DFT results

H_i near the HfO2/InAs(001) interface with In termination (6.2 Å into the InAs from interface 1, the upper cation-terminated (001) face of InAs against HfO2, bonded to 1 As at charge +1, bonded to 1 In at charge -1) was studied in hybrid DFT (HSE06) (remark: one site in one model; one charge is only metastable; this method missed its lab check; includes rebonding), where its vertical level above valence band of InAs (charge 0 to +1) equals 0.42 eV, its relaxation energy after the vertical transition (charge 0 to +1) equals 0.76 eV and its mass-weighted displacement ΔQ between the charge states (+1/0) equals 9.7 amu^½ Å.